Within harmonic transition-state theory on RPBE//rev-vdW-DF2, the surface reaction Co(CO)2(NO)_ads → Co(CO)2_ads + NO_ads over Co(0001) is found to have a lg(k_rev/s⁻¹) at 300 °C, site-normalised, unit coverages of 9.0.
Within r²SCAN with semicore states, an O atom (bonded to 1 In and 2 Ga at 1.84 to 2.19 Å) in amorphous 1:4:1 indium-gallium-zinc oxide (defect-free quenched configuration #8) (remark: such values missed their lab check; a learned potential made the glass) is found to have a C_Q(¹⁷O) of 5.23 MHz.
interface diffusion of Ti along the Rh(111)‖3C-SiC(111) coincidence interface (Si-terminated 3C-SiC) (4:3 surface unit cells, twist angle 30°, in-plane strain in SiC of 0.7% and 0.7%) was studied in DFT (PBEsol) (remark: the same calculation in r2SCAN missed its lab check; an idealized interface), where its migration energy of the Ti–vacancy pair on Rh sites along [-101] equals 1.97 eV and its migration energy of the Ti–vacancy pair on Rh sites along [1-21] equals 1.97 eV.
Within optB88-vdW//rev-vdW-DF2, SiH3CH3 on Co/Si-terminated CoSi(100) with 3.2 Me-amd nm⁻² preadsorbed (1.56 nm² cell, Me-amd: N,N'-dimethylacetamidinate) (remark: the same calculation in rev-vdW-DF2 missed its lab check on clean surfaces; it may split as it lands; the layer has a lower arrangement that the search missed; the clean surface's cell may differ in width) is found to have an adsorption energy difference from the bare surface (positive if weaker) of 0.57 eV.
Within r²SCAN+rVV10, an anatase TiO2 supercell of 16 formula units with 3 P and 1 Li substituting for Ti (lowest-energy configuration found, zero stress, space group P1, axes of the ideal anatase cell with a ≤ b) (remark: this method missed its lab check) is found to have a frequency of the a-polarised soft phonon of 140 cm⁻¹, a soft-mode frequency (E ∥ b) of 115 cm⁻¹, a frequency of the c-polarised soft phonon of 318 cm⁻¹, a relative contribution of the soft mode to the lattice dielectric constant along a of 0.09, a fractional soft-mode contribution to ε_ion along b of 0.11 and a soft-mode fraction of the ionic dielectric tensor component ε_ion,cc of 0.08.
Within TASK on r²SCAN+rVV10 geometries, a shorted capacitor of polar (Pca21) HfO2 (001) between Nb-ended NbN(111) electrodes (8 cation planes thick, rock-salt NbN strained to fit the film, abrupt single-domain model, polarization counted from cubic fluorite) (remark: not checked against measurements) is found to have an E_z in the film (+z along the out-of-plane polarization) of 5.1 MV/cm.
A Zn atom (bonded to 4 O at 1.94 to 2.05 Å) (the higher in coupling of 2 such) in amorphous 2:1:2 indium-gallium-zinc oxide (defect-free quenched configuration #5) was studied in LAK on r²SCAN geometries (remark: such values missed their lab check; a learned potential made the glass), where its ⁶⁷Zn quadrupolar coupling constant C_Q equals 25.5 MHz.
Within rev-vdW-DF2, the reaction RuCp2* → Ru(Cp)* + (Cp)* on Ru(10-15) precovered with 8.9 CO per nm² (in-plane cell area 1.69 nm²) (remark: the saddle has no imaginary mode on a rigid slab) is found to have a length of the breaking Ru-C bond in the transition state of 3.10 Å, a net QTAIM charge on the adsorbate in the transition state of 0.39 e and a ZPE correction to the forward barrier of 0.05 eV.
Within DFT (r2SCAN), a Be_Ta center in TaC (Fm-3m) (chemical potentials bounded by the elemental phases or spontaneous vacancy formation, competing compounds not considered) (remark: not checked against measurements) is found to have a defect formation energy of dissolved Be, Ta-rich chemical potentials, bulk Be reference of 1.85 eV and a defect formation energy of dissolved Be, C-rich chemical potentials, bulk Be reference of 1.22 eV.
Within HSE06 on r²SCAN geometries, an O atom (neighbours Zn at 2.03 Å (which has 4 O), In at 2.14 Å (3 O), In at 2.17 Å (5 O), In at 2.21 Å (6 O); 3.26 Å from the defect) at an O vacancy with one H 2.7 Å away (charge 0; as H on metal; the missing O was bonded to 2 In and 2 Zn; the metals nearest to the vacant site are In at 2.0 Å, Zn at 2.0 Å, In at 2.2 Å, Zn at 2.7 Å and Ga at 3.6 Å) in amorphous 5:1:6 indium-gallium-zinc oxide (remark: not checked against measurements; a learned potential made the glass; this form is never the stable one in HSE06) is found to have a ¹⁷O isotropic hfcc of -45.5 MHz, a smallest-magnitude principal component of the oxygen-17 hyperfine interaction of -36.5 MHz, a ¹⁷O hyperfine principal value (intermediate in magnitude) of -36.7 MHz and a ¹⁷O HFC tensor principal value of greatest magnitude of -63.1 MHz.
Within hybrid DFT (HSE06), a C atom (bonded to 3 Si at 1.83 to 1.85 Å and 1 Al at 1.91 Å; bonded to the added Al; 4.0 Å into the 4H-SiC from the interface at the Si face (0001) of 4H-SiC) at Al on Si's site with added H (charge 0; 1.5 Å into the 4H-SiC from the interface at the Si face (0001) of 4H-SiC) in a stack of nitrogen-containing SiO2 on the ±(0001) surfaces of 4H-SiC (remark: one small model of the interface) is found to have a q_C (IAO, ground state) of -1.15 e.
Within hybrid DFT (HSE06), a Ga-site vacancy close to the HfO2/GaN(0001) interface (1.6 Å deep in GaN from interface 2, the N-polar (000-1) face of GaN in contact with HfO2, 4-fold N coordinated) (remark: one site in one model; includes a wider rearrangement of the stack; not converged with the cell's size; this method missed its lab check; includes rebonding) is found to have a mass-weighted structural difference between the equilibrium geometries in charge states -1 and -3 of 34.5 amu^½ Å.
Re3/Al(111) (minimum-energy configuration found, non-reacted with the surface) was studied in RPBE (remark: the same calculation in r2SCAN+rVV10 missed its lab check; rests on an intact structure that is metastable against reacting with the surface), where its cluster binding energy per atom vs. separated adatoms on the surface (positive = bound) equals 1.02 eV, its dissociation energy for loss of one atom as an isolated adatom equals 1.53 eV, its formation energy per atom relative to the bulk metal equals 2.17 eV and its mean adsorption energy per atom relative to free atoms (positive = exothermic) equals 4.87 eV.
Al(CH3)3Cl* dissociation to Al(CH3)3* + Cl* at the (100) surface of rhodium was studied in r²SCAN+rVV10//rev-vdW-DF2 (remark: this method puts whole depositions too far uphill), where its reaction energy E_rxn, non-interacting separate adsorbates equals -1.82 eV.
Within B3LYP-D4/C-PCM, the reaction of H3PO4 with Ge(OH)3–OGe(OH)3 (model compound for GeO2) that cleaves the Ge–O linkage in aqueous solution (4 additional explicit H₂O, etchant at 1 mol L⁻¹, associative reaction path) (remark: this method missed its lab check) is found to have a Gibbs energy change at 25 °C on going from the structure at the foot of the ωB97M-V barrier to the one at its top of 11.8 kJ mol⁻¹.
An N atom (in C8H26HfN4; bonded to 2 C and Hf; one of 2 alike) of reacted Hf(NMe2)4 (turned into C8H26HfN4 (with H2 from the slab, on O)) on hydroxylated (010) surface of β-Ga2O3 with OH densities of 5.8 nm⁻² (terminal) and 5.8 nm⁻² (bridging) (areal coverage of 0.73 per square nanometer) was studied in r²SCAN ΔSCF on r²SCAN+rVV10 geometries (remark: not checked against measurements; other products may be lower), where its N 1s XPS chemical shift vs. N bonded to 2 C and one Hf in gaseous tetrakis(dimethylamido)hafnium equals -0.10 eV, its N 1s BE shift due to initial-state effects, relative to N with bonds to 2 C and Hf in Hf(NMe2)4 vapor equals 0.73 eV and its screening component of ΔE_B(N 1s) vs. N bound to 2 C and Hf in TDMAH vapor equals -0.83 eV.